First-principles data

Calculations on RaCaPd2O6 in P3m1 with PET-MAD-S 1.6 (machine-learned potential) (remark: doubtful: the cell is unstable against strain in DFT) yield a single-crystal elastic constant C11 of 117.2 GPa, a single-crystal elastic constant C12 of 37.68 GPa, a single-crystal elastic constant C13 of 17.42 GPa, a single-crystal elastic constant C33 of 269.3 GPa and a single-crystal elastic constant C44 of -0.95 GPa.

With PBEsol, we obtain for BiSbO₄ (bismuth antimonate) in No. 88 (remark: doubtful: the cell is unstable against strain in DFT) a single-crystal elastic constant C11 of 192.3 GPa, a single-crystal elastic constant C12 of 151.4 GPa, a single-crystal elastic constant C13 of 79.34 GPa, a single-crystal elastic constant C33 of 166.2 GPa and a single-crystal elastic constant C44 of 22.77 GPa.

Calculations on Li₂AuCl in No. 225 with PET-OMat-S (machine-learned potential) (remark: doubtful: the cell is unstable against strain in DFT) yield a single-crystal elastic constant C11 of 81.26 GPa, a single-crystal elastic constant C12 of 6.13 GPa and a single-crystal elastic constant C44 of -7.67 GPa.

With PBEsol, we obtain for HfTiSi₂C₄ in No. 156 (remark: doubtful: the cell is unstable against strain in DFT) a single-crystal elastic constant C11 of 306.8 GPa, a single-crystal elastic constant C12 of 120.5 GPa, a single-crystal elastic constant C13 of 99.41 GPa, a single-crystal elastic constant C33 of 364.9 GPa and a single-crystal elastic constant C44 of -68.05 GPa.

With PBEsol, we obtain for NaIn₃As₂Te₂ in No. 115 a single-crystal elastic constant C11 of 65.47 GPa, a single-crystal elastic constant C12 of 13.79 GPa, a single-crystal elastic constant C13 of 26.46 GPa, a single-crystal elastic constant C33 of 51.52 GPa and a single-crystal elastic constant C44 of -1.99 GPa.

Calculations on Ir₂NiSi₆ in No. 164 with SevenNet-l3i5 (machine-learned potential) yield a single-crystal elastic constant C11 of 157.6 GPa, a single-crystal elastic constant C12 of 132.2 GPa, a single-crystal elastic constant C13 of 157.0 GPa, a single-crystal elastic constant C33 of 219.3 GPa and a single-crystal elastic constant C44 of 0.28 GPa.

Calculations on KCsS in No. 194 with MACE-MPA-0 (machine-learned potential) yield a single-crystal elastic constant C11 of 20.72 GPa, a single-crystal elastic constant C12 of 34.76 GPa, a single-crystal elastic constant C13 of 7.53 GPa, a single-crystal elastic constant C33 of 29.31 GPa and a single-crystal elastic constant C44 of 8.96 GPa.

Calculations on AuYTe₂ in No. 160 with rVV10 (remark: doubtful: the cell is unstable against strain in DFT) yield a single-crystal elastic constant C11 of 29.58 GPa, a single-crystal elastic constant C12 of 36.50 GPa, a single-crystal elastic constant C13 of 13.10 GPa, a single-crystal elastic constant C33 of 31.88 GPa and a single-crystal elastic constant C44 of -16.82 GPa.

Calculations on La₃FeBi in No. 160 with MACE-MPA-0 (machine-learned potential) yield a single-crystal elastic constant C11 of 64.51 GPa, a single-crystal elastic constant C12 of 52.40 GPa, a single-crystal elastic constant C13 of 28.70 GPa, a single-crystal elastic constant C33 of 75.85 GPa and a single-crystal elastic constant C44 of 8.97 GPa.

With PBEsol, we obtain for HfInZn in No. 129 (remark: doubtful: the cell is unstable against strain in DFT) a single-crystal elastic constant C11 of 117.7 GPa, a single-crystal elastic constant C12 of 35.61 GPa, a single-crystal elastic constant C13 of 62.65 GPa, a single-crystal elastic constant C33 of 85.02 GPa and a single-crystal elastic constant C44 of -67.59 GPa.

Calculations on B₄P₂NSb in No. 115 with GFN1-xTB (tight binding) yield a single-crystal elastic constant C11 of 370.5 GPa, a single-crystal elastic constant C12 of 49.21 GPa, a single-crystal elastic constant C13 of 106.0 GPa, a single-crystal elastic constant C33 of 310.3 GPa and a single-crystal elastic constant C44 of -5259 GPa.

With MACE-MPA-0 (machine-learned potential), we obtain for TiPtAuZn in No. 119 (remark: doubtful: it relaxed to a cell whose proportions differ from the given one's by over 8%) a single-crystal elastic constant C11 of 240.5 GPa, a single-crystal elastic constant C12 of 86.47 GPa, a single-crystal elastic constant C13 of 137.2 GPa, a single-crystal elastic constant C33 of 165.8 GPa and a single-crystal elastic constant C44 of 53.54 GPa.

With PBEsol, we obtain for MoRhCu2 in P4/mmm (remark: doubtful: the cell is unstable against strain in DFT) a single-crystal elastic constant C11 of 305.8 GPa, a single-crystal elastic constant C12 of 200.8 GPa, a single-crystal elastic constant C13 of 202.6 GPa, a single-crystal elastic constant C33 of 225.8 GPa and a single-crystal elastic constant C44 of 98.95 GPa.

With SevenNet-0 (machine-learned potential), we obtain for LaAuO in No. 129 a single-crystal elastic constant C11 of 106.2 GPa, a single-crystal elastic constant C12 of 40.12 GPa, a single-crystal elastic constant C13 of 61.39 GPa, a single-crystal elastic constant C33 of 103.3 GPa and a single-crystal elastic constant C44 of -7.02 GPa.

Calculations on Cd₄Co in No. 87 with SevenNet-l3i5 (machine-learned potential) yield a single-crystal elastic constant C11 of 51.73 GPa, a single-crystal elastic constant C12 of 47.82 GPa, a single-crystal elastic constant C13 of 50.87 GPa, a single-crystal elastic constant C33 of 75.42 GPa and a single-crystal elastic constant C44 of 20.57 GPa.

With PET-OMat-S (machine-learned potential), we obtain for K₂YbCl₄ in No. 139 a single-crystal elastic constant C11 of 48.15 GPa, a single-crystal elastic constant C12 of 5.71 GPa, a single-crystal elastic constant C13 of 7.96 GPa, a single-crystal elastic constant C33 of 28.70 GPa and a single-crystal elastic constant C44 of 4.25 GPa.

Calculations on Au₄Cu₂Ga in No. 139 with PET-OMat-S (machine-learned potential) (remark: doubtful: it relaxed to a cell whose proportions differ from the given one's by over 8%) yield a single-crystal elastic constant C11 of 111.8 GPa, a single-crystal elastic constant C12 of 117.6 GPa, a single-crystal elastic constant C13 of 114.2 GPa, a single-crystal elastic constant C33 of 119.5 GPa and a single-crystal elastic constant C44 of 54.65 GPa.

With PBEsol, we obtain for Ba₂SrWO₆ in No. 148 (remark: doubtful: the cell is unstable against strain in DFT) a single-crystal elastic constant C11 of 139.1 GPa, a single-crystal elastic constant C12 of 128.2 GPa, a single-crystal elastic constant C13 of 78.33 GPa, a single-crystal elastic constant C33 of 158.8 GPa and a single-crystal elastic constant C44 of -23.36 GPa.

With PBEsol, we obtain for HfSnO4 in I41/amd (remark: doubtful: the cell is unstable against strain in DFT) a single-crystal elastic constant C11 of 307.3 GPa, a single-crystal elastic constant C12 of 102.3 GPa, a single-crystal elastic constant C13 of 131.1 GPa, a single-crystal elastic constant C33 of 422.1 GPa and a single-crystal elastic constant C44 of 59.63 GPa.

Calculations on Sn₃Ge₂ in No. 160 with GFN1-xTB (tight binding) yield a single-crystal elastic constant C11 of 71.45 GPa, a single-crystal elastic constant C12 of 70.90 GPa, a single-crystal elastic constant C13 of 49.30 GPa, a single-crystal elastic constant C33 of 87.27 GPa and a single-crystal elastic constant C44 of 14.44 GPa.

Calculations on TiAuAl in No. 216 with EAM (force field) yield a single-crystal elastic constant C11 of 79.38 GPa, a single-crystal elastic constant C12 of 86.87 GPa and a single-crystal elastic constant C44 of -12.34 GPa.

Calculations on Ti₅Ir₄Al in No. 123 with PBEsol (remark: doubtful: the cell is unstable against strain in DFT) yield a single-crystal elastic constant C11 of 191.1 GPa, a single-crystal elastic constant C12 of 252.2 GPa, a single-crystal elastic constant C13 of 166.3 GPa, a single-crystal elastic constant C33 of 291.7 GPa and a single-crystal elastic constant C44 of 83.96 GPa.

Calculations on Sr₂RuRhGe₂ in No. 115 with PET-OMat-S (machine-learned potential) (remark: doubtful: it relaxed to a cell whose proportions differ from the given one's by over 8%) yield a single-crystal elastic constant C11 of 111.6 GPa, a single-crystal elastic constant C12 of 31.64 GPa, a single-crystal elastic constant C13 of 10.91 GPa, a single-crystal elastic constant C33 of -11.94 GPa and a single-crystal elastic constant C44 of 22.52 GPa.

Calculations on AcAgOTe in No. 129 with MACE-MPA-0+D3(BJ) (machine-learned potential) yield a single-crystal elastic constant C11 of 128.3 GPa, a single-crystal elastic constant C12 of 50.38 GPa, a single-crystal elastic constant C13 of 45.31 GPa, a single-crystal elastic constant C33 of 72.48 GPa and a single-crystal elastic constant C44 of 31.80 GPa.

With PET-OMAD-S (machine-learned potential), we obtain for BaAg₂SeTe in No. 156 (remark: doubtful: the cell is unstable against strain in DFT) a single-crystal elastic constant C11 of 72.39 GPa, a single-crystal elastic constant C12 of 35.04 GPa, a single-crystal elastic constant C13 of 32.67 GPa, a single-crystal elastic constant C33 of 72.02 GPa and a single-crystal elastic constant C44 of -7.95 GPa.

With PET-OMat-S (machine-learned potential), we obtain for TaAgGe₂ in No. 129 a single-crystal elastic constant C11 of 128.1 GPa, a single-crystal elastic constant C12 of 162.5 GPa, a single-crystal elastic constant C13 of 94.57 GPa, a single-crystal elastic constant C33 of 149.9 GPa and a single-crystal elastic constant C44 of 50.27 GPa.

Calculations on InGa₅BN₇ in No. 160 with PBEsol (remark: doubtful: the cell is unstable against strain in DFT) yield a single-crystal elastic constant C11 of 43.52 GPa, a single-crystal elastic constant C12 of 391.0 GPa, a single-crystal elastic constant C13 of 98.02 GPa, a single-crystal elastic constant C33 of 430.6 GPa and a single-crystal elastic constant C44 of 66.81 GPa.

With SevenNet-l3i5 (machine-learned potential), we obtain for Sr₂CaBN₃ in No. 123 a single-crystal elastic constant C11 of 114.4 GPa, a single-crystal elastic constant C12 of 37.22 GPa, a single-crystal elastic constant C13 of 35.91 GPa, a single-crystal elastic constant C33 of 64.13 GPa and a single-crystal elastic constant C44 of -4.71 GPa.

With MACE-MPA-0 (machine-learned potential), we obtain for Zn₃HgSn₈ in No. 221 a single-crystal elastic constant C11 of 50.99 GPa, a single-crystal elastic constant C12 of 36.40 GPa and a single-crystal elastic constant C44 of -3.31 GPa.

Calculations on NbSi₂C₃ in No. 119 with SevenNet-l3i5 (machine-learned potential) yield a single-crystal elastic constant C11 of 314.9 GPa, a single-crystal elastic constant C12 of 55.87 GPa, a single-crystal elastic constant C13 of 117.1 GPa, a single-crystal elastic constant C33 of 218.9 GPa and a single-crystal elastic constant C44 of -5.86 GPa.

With PET-OMAD-S (machine-learned potential), we obtain for CsPbIrH₆ in No. 156 a single-crystal elastic constant C11 of 40.70 GPa, a single-crystal elastic constant C12 of 19.80 GPa, a single-crystal elastic constant C13 of 2.92 GPa, a single-crystal elastic constant C33 of 3.20 GPa and a single-crystal elastic constant C44 of -1.97 GPa.

With LDA, we obtain for KAlS₂ in No. 115 (remark: doubtful: the cell is unstable against strain in DFT) a single-crystal elastic constant C11 of 87.89 GPa, a single-crystal elastic constant C12 of 7.56 GPa, a single-crystal elastic constant C13 of 31.75 GPa, a single-crystal elastic constant C33 of 102.4 GPa and a single-crystal elastic constant C44 of -26.13 GPa.